{"formula": "AlAsGaIn2P3", "sg": "Cm, No. 8", "case": "under biaxial strain of +1% in the (010) plane, other dimensions fixed", "xc": "GGA-PBEsol", "remark": "without LO-TO splitting", "highest Γ-point phonon frequency [cm⁻¹]": 388}
{"formula": "intermetallic LaLuPt2", "sg": "Amm2, No. 38", "xc": "optB86b-vdW", "density of states within about 0.2 eV of the Fermi energy [states/eV per atom]": 0.604, "mean Fermi speed [10⁵ m/s]": 4.851}
{"formula": "Be3Mn3Se4Te2", "sg": "P3m1, No. 156", "xc": "HLE17", "remark": "not the ground state", "max. atomic spin moment ms [μB]": 4.519}
{"formula": "MgSn2", "sg": "R32", "xc": "r²SCAN", "remark": "doubtful", "density of states within about 0.2 eV of the Fermi energy [states/eV per atom]": 0.451, "c-axis Drude plasma frequency [eV]": 6.563}
{"formula": "Rh4As4SeS3", "sg": "R3", "xc": "PET-OMAD-S+D3(BJ) (machine-learned potential)", "transverse acoustic velocity vT in polycrystalline form [km/s]": 3.309, "Debye temperature (elastic) [K]": 436.9}
{"formula": "Bi2S2Sb2SeTe3", "sg": "Cm, No. 8", "xc": "r2SCAN+D3(BJ)", "volume per atom [Å3/atom]": 30}
{"formula": "HgBiOSe", "sg": "C2", "xc": "TASK", "electron effective mass [m₀]": 0.33}
{"formula": "Ga5P4Sb", "sg": "R3m, No. 160", "xc": "HSE", "calculated min. direct gap [eV]": 0.639, "hole effective mass mh* harmonically averaged over directions [m₀]": 0.214}
{"formula": "intermetallic ZrIn2Zn", "sg": "I4/mmm, No. 139", "xc": "HSE", "ΔHf [eV/atom]": -0.2}
{"formula": "AsF6NaRb2", "sg": "Fm-3m, No. 225", "xc": "r²SCAN", "ΔHf [eV/atom]": -2.7}
{"formula": "CN2TaTi2", "sg": "Cm, No. 8", "xc": "LDA", "density of states within about 0.2 eV of the Fermi energy [states/eV per atom]": 0.866, "max. atomic spin moment ms [μB]": 0.000}
{"formula": "1T-titanium ditelluride", "sg": "P-3m1, No. 164", "case": "[1-100] axis strained uniaxially by +1.5%", "xc": "r2SCAN+D3(BJ)", "remark": "without LO-TO splitting", "highest Γ-point phonon frequency [cm⁻¹]": 271}
{"formula": "Ag3TaSSe3", "sg": "R3m", "xc": "PET-OMat-S (machine-learned potential)", "Hill shear modulus [GPa]": 10.25, "Hill Young's modulus EH [GPa]": 26.52, "c11 [GPa]": 33.40, "c12 [GPa]": 12.75, "c13 [GPa]": 16.88, "c33 [GPa]": 32.70}
{"formula": "CuAu-ordered InGaP2", "sg": "P-4m2", "xc": "rVV10", "volume per atom [Å3/atom]": 24}
{"formula": "intermetallic Ti5Al", "sg": "Cmmm, No. 65", "xc": "SevenNet-l3i5 (machine-learned potential)", "remark": "without LO-TO splitting", "highest Γ-point phonon frequency [cm⁻¹]": 273}
{"formula": "Ca3GeO", "sg": "Imma, No. 74", "case": "+2.25% isotropic strain within the (001) plane", "xc": "MACE-MPA-0+D3(BJ) (machine-learned potential)", "remark": "without LO-TO splitting", "highest Γ-point phonon frequency [cm⁻¹]": 348}